Simulation summary

Compound, Space group, System, Method, Remark, Result
Ca2Pt3NiGe4, C222, "Sn_{Ge} (site 2 of 3), site fraction 1/12", GGA-PBEsol, -, substitutional energy 0.3 eV
AlGa4Sb3Se3, Pmm2, -, GGA-PBEsol, -, ΔH_mix relative to Al5Sb3Se3 (Pmm2) and Ga5Sb3Se3 (Pmm2) 26.16 meV atom⁻¹
Ti2MoGa2, P4/mbm, "Zn substituting for Ga, 1 in 12", r²SCAN, -, unit-cell edge length a 6.774 Å; unit-cell parameter c 3.410 Å; mean dopant–neighbour distance over the 9 closest atoms 2.625 Å; volumetric strain based on volume per atom -0.040 %
Cs2Ga2AsPO, Cm, -, r²SCAN, -, isotropic shear modulus μ (Hill approximation) 21.65 GPa; Young's modulus (Voigt–Reuss–Hill average) 53.06 GPa; ΔH_mix relative to Cs2Ga2As2O (C2/m) and Cs2Ga2P2O (C2/m) 3.226 meV atom⁻¹; ν (Hill average) 0.225; longitudinal acoustic velocity (polycrystalline average) 3.562 km s⁻¹; transverse elastic wave velocity in the polycrystal 2.121 km s⁻¹
InSnBi, I4mm, "(100) face, 9.0 Å thick film", HSE, doubtful: it includes the strain energy of another functional's geometry, surface energy 0.4 J/m²
Ti5Pd, Cmmm, "W_{Ti} (site 3 of 3), x_W = 10%", HISS, -, density of states within about 0.4 eV of the Fermi energy 0.555 states/eV per atom
Ta3TiVC5, R3m, "Vac_{Ta}^0 (site 2 of 3), supercell of 40 atoms", r²SCAN, "doubtful: the cells may differ in a second way, such as a distortion that only some of them made, so their differences needn't come from the stated change", density of states within about 0.4 eV of the Fermi energy 0.311 states/eV per atom
BaMnWO6, P312, "(11-20) surface, 5.1 Å film", GGA-PBEsol, -, max. atomic spin moment ms 2.244 μ_B